Calculated properties

When ZnMnSiO5 (P-1) is calculated with r2SCAN+U, the ⟨V_Bader⟩(Zn) is 10.1 Å3, the ⟨V_Bader⟩(Mn) is 6.5 Å3, the ⟨V_Bader⟩(Si) is 2.8 Å3 and the ⟨V_Bader⟩(O) is 12.6 Å3.
When Ca4Ag2Au (R-3m) is calculated with r2SCAN meta-GGA, the ⟨V_Bader⟩(Ca) is 16.7 Å3, the ⟨V_Bader⟩(Ag) is 45.4 Å3 and the ⟨V_Bader⟩(Au) is 36.7 Å3.
When fischesserite Ag3AuSe2 is calculated with r2SCAN meta-GGA, the ⟨V_Bader⟩(Ag) is 18.6 Å3, the ⟨V_Bader⟩(Au) is 21.7 Å3 and the ⟨V_Bader⟩(Se) is 24.4 Å3.
When Ba7Hf(BO3)6 (R-3) is calculated with r2SCAN meta-GGA, the ⟨V_Bader⟩(Ba) is 24.3 Å3, the ⟨V_Bader⟩(Hf) is 9.9 Å3, the ⟨V_Bader⟩(B) is 1.7 Å3 and the ⟨V_Bader⟩(O) is 16.2 Å3.
We ran r2SCAN meta-GGA on Sc2Zr4N3S3 (C2/c) and found that its ⟨V_Bader⟩(Sc) is 9.7 Å3, its ⟨V_Bader⟩(Zr) is 13.0 Å3, its ⟨V_Bader⟩(N) is 13.5 Å3 and its ⟨V_Bader⟩(S) is 21.6 Å3.
When Sr2ScCrAsO3 (P4/nmm) is calculated with r2SCAN meta-GGA, the ⟨V_Bader⟩(Sr) is 17.3 Å3, the ⟨V_Bader⟩(Sc) is 8.6 Å3, the ⟨V_Bader⟩(Cr) is 14.0 Å3, the ⟨V_Bader⟩(As) is 29.8 Å3 and the ⟨V_Bader⟩(O) is 15.4 Å3.
When Ni9S8 (Fm-3m) is calculated with r2SCAN meta-GGA, the ⟨V_Bader⟩(Ni) is 11.0 Å3 and the ⟨V_Bader⟩(S) is 18.9 Å3.
When Mg2Pt3Al (Cmmm) is calculated with r2SCAN meta-GGA, the ⟨V_Bader⟩(Mg) is 5.2 Å3, the ⟨V_Bader⟩(Pt) is 25.0 Å3 and the ⟨V_Bader⟩(Al) is 5.0 Å3.
We ran r2SCAN meta-GGA on CaSi(PO4)2 (P-3) and found that its ⟨V_Bader⟩(Ca) is 12.6 Å3, its ⟨V_Bader⟩(Si) is 2.4 Å3, its ⟨V_Bader⟩(P) is 2.7 Å3 and its ⟨V_Bader⟩(O) is 13.5 Å3.
When Sn4(C2O4)(PO4)2 (P2_1/c) is calculated with r2SCAN meta-GGA, the ⟨V_Bader⟩(Sn) is 24.3 Å3, the ⟨V_Bader⟩(C) is 5.3 Å3, the ⟨V_Bader⟩(P) is 2.8 Å3 and the ⟨V_Bader⟩(O) is 16.1 Å3.
We ran r2SCAN meta-GGA on Zr3Rh2Ga4 (P-6) and found that its ⟨V_Bader⟩(Zr) is 14.5 Å3, its ⟨V_Bader⟩(Rh) is 21.2 Å3 and its ⟨V_Bader⟩(Ga) is 17.2 Å3.
We ran r2SCAN meta-GGA on Gd2Si2O7 (P-1) and found that its ⟨V_Bader⟩(Gd) is 14.3 Å3, its ⟨V_Bader⟩(Si) is 2.8 Å3 and its ⟨V_Bader⟩(O) is 14.5 Å3.
We ran r2SCAN+rVV10 on Rb2Ag2ThSe4 (C2/m) and found that its ⟨V_Bader⟩(Rb) is 28.0 Å3, its ⟨V_Bader⟩(Ag) is 20.5 Å3, its ⟨V_Bader⟩(Th) is 21.8 Å3 and its ⟨V_Bader⟩(Se) is 34.6 Å3.
We ran r2SCAN meta-GGA on CaP2O6 (C2/c) and found that its ⟨V_Bader⟩(Ca) is 12.2 Å3, its ⟨V_Bader⟩(P) is 2.8 Å3 and its ⟨V_Bader⟩(O) is 16.6 Å3.
When Y2Ir2In3 (C2/m) is calculated with r2SCAN meta-GGA, the ⟨V_Bader⟩(Y) is 15.9 Å3, the ⟨V_Bader⟩(Ir) is 27.2 Å3 and the ⟨V_Bader⟩(In) is 21.9 Å3.
When Mg2Co5NiB2 (P4/mbm) is calculated with r2SCAN meta-GGA, the ⟨V_Bader⟩(Mg) is 4.9 Å3, the ⟨V_Bader⟩(Co) is 13.1 Å3, the ⟨V_Bader⟩(Ni) is 12.5 Å3 and the ⟨V_Bader⟩(B) is 8.7 Å3.
We ran r2SCAN meta-GGA on BaYAuSi3 (Fmmm) and found that its ⟨V_Bader⟩(Ba) is 24.5 Å3, its ⟨V_Bader⟩(Y) is 17.9 Å3, its ⟨V_Bader⟩(Au) is 29.4 Å3 and its ⟨V_Bader⟩(Si) is 22.1 Å3.
When C32H16GeI2N8 (P-1) is calculated with r2SCAN+rVV10, the ⟨V_Bader⟩(Ge) is 8.6 Å3, the ⟨V_Bader⟩(C) is 10.0 Å3, the ⟨V_Bader⟩(N) is 15.0 Å3, the ⟨V_Bader⟩(H) is 7.0 Å3 and the ⟨V_Bader⟩(I) is 50.3 Å3.
When Ag2Se (Fm-3m) is calculated with r2SCAN meta-GGA, the ⟨V_Bader⟩(Ag) is 20.9 Å3 and the ⟨V_Bader⟩(Se) is 23.5 Å3.
We ran r2SCAN+rVV10 on Ho2Se3 (Fddd) and found that its ⟨V_Bader⟩(Ho) is 15.8 Å3 and its ⟨V_Bader⟩(Se) is 35.7 Å3.
We ran r2SCAN meta-GGA on Ba2RhPtGa (P4/nmm) and found that its ⟨V_Bader⟩(Ba) is 29.8 Å3, its ⟨V_Bader⟩(Rh) is 21.6 Å3, its ⟨V_Bader⟩(Pt) is 40.5 Å3 and its ⟨V_Bader⟩(Ga) is 25.6 Å3.
We ran r2SCAN+rVV10 on Rb2Ag2BaI6 (C2/m) and found that its ⟨V_Bader⟩(Rb) is 32.1 Å3, its ⟨V_Bader⟩(Ag) is 24.8 Å3, its ⟨V_Bader⟩(Ba) is 29.6 Å3 and its ⟨V_Bader⟩(I) is 56.4 Å3.
When CuTi3S6 (R-3) is calculated with r2SCAN meta-GGA, the ⟨V_Bader⟩(Cu) is 11.0 Å3, the ⟨V_Bader⟩(Ti) is 8.9 Å3 and the ⟨V_Bader⟩(S) is 23.2 Å3.
We ran r2SCAN+rVV10 on Cs2HgBr4 (P2_1/c) and found that its ⟨V_Bader⟩(Cs) is 39.6 Å3, its ⟨V_Bader⟩(Hg) is 25.6 Å3 and its ⟨V_Bader⟩(Br) is 42.0 Å3.
When Ag6ReF12 (R-3) is calculated with r2SCAN meta-GGA, the ⟨V_Bader⟩(Ag) is 19.2 Å3, the ⟨V_Bader⟩(Re) is 10.8 Å3 and the ⟨V_Bader⟩(F) is 13.9 Å3.
We ran r2SCAN+U on Sr3MnSb2O9 (P-3m1) and found that its ⟨V_Bader⟩(Sr) is 16.6 Å3, its ⟨V_Bader⟩(Mn) is 8.6 Å3, its ⟨V_Bader⟩(Sb) is 8.6 Å3 and its ⟨V_Bader⟩(O) is 13.5 Å3.
We ran r2SCAN+rVV10 on C10H8ClN3O2Zn (P-1) and found that its ⟨V_Bader⟩(Zn) is 10.9 Å3, its ⟨V_Bader⟩(C) is 9.4 Å3, its ⟨V_Bader⟩(O) is 16.7 Å3, its ⟨V_Bader⟩(N) is 11.6 Å3, its ⟨V_Bader⟩(H) is 6.0 Å3 and its ⟨V_Bader⟩(Cl) is 33.7 Å3.
We ran r2SCAN meta-GGA on CuSb2S4 (Fd-3m) and found that its ⟨V_Bader⟩(Cu) is 14.0 Å3, its ⟨V_Bader⟩(Sb) is 19.1 Å3 and its ⟨V_Bader⟩(S) is 25.9 Å3.
When La2Cu2Zn3 (C2/m) is calculated with r2SCAN meta-GGA, the ⟨V_Bader⟩(La) is 24.1 Å3, the ⟨V_Bader⟩(Cu) is 17.4 Å3 and the ⟨V_Bader⟩(Zn) is 18.5 Å3.
When Ti2IrPt (Cmmm) is calculated with r2SCAN meta-GGA, the ⟨V_Bader⟩(Ti) is 9.4 Å3, the ⟨V_Bader⟩(Ir) is 21.1 Å3 and the ⟨V_Bader⟩(Pt) is 20.6 Å3.
When Sr2Zn2Sn3 (Cmcm) is calculated with r2SCAN meta-GGA, the ⟨V_Bader⟩(Sr) is 20.7 Å3, the ⟨V_Bader⟩(Zn) is 19.9 Å3 and the ⟨V_Bader⟩(Sn) is 35.7 Å3.
We ran r2SCAN meta-GGA on MgHfPd2Ga2 (P-3m1) and found that its ⟨V_Bader⟩(Mg) is 5.8 Å3, its ⟨V_Bader⟩(Hf) is 14.5 Å3, its ⟨V_Bader⟩(Pd) is 22.8 Å3 and its ⟨V_Bader⟩(Ga) is 17.3 Å3.